DFT results

Task: estimate the harmonic transition-state theory on optB88-vdW//rev-vdW-DF2 result for the reaction AlH2(Cp)* → AlH2* + (Cp)* on Al-terminated D023-ZrAl3(110) (remark: the same calculation in rev-vdW-DF2 missed its lab check on barriers).
Answer: log10 of the forward rate constant in s⁻¹ at 200 °C 6.9, log10 of the forward rate constant in s⁻¹ at 300 °C 7.9, log10 of the forward rate constant in s⁻¹ at 400 °C 8.7, common logarithm of the rate constant of the back reaction in s⁻¹ per site, at 300 °C and unit coverages 10.5 and log10 γ at 300 °C, γ = reaction probability per gas-surface collision 0.0

Q: What does LAK on r²SCAN geometries give for an O atom (bonded to 2 In and 1 Ga; 2.84 Å from the defect) at an O vacancy holding one H (charge +1; as H on metal; the missing O was bonded to 2 In and 2 Zn; nearest metals Zn at 2.0 Å, In at 2.1 Å, In at 2.1 Å, Ga at 3.7 Å and Ga at 3.7 Å) in amorphous InGaZnO_x (In/Ga/Zn molar ratio 5/1/6) (remark: such values missed their lab check; a learned potential made the glass; includes a lasting rearrangement of the glass)?
A: The ¹⁷O quadrupole coupling constant (C_Q) is 4.20 MHz.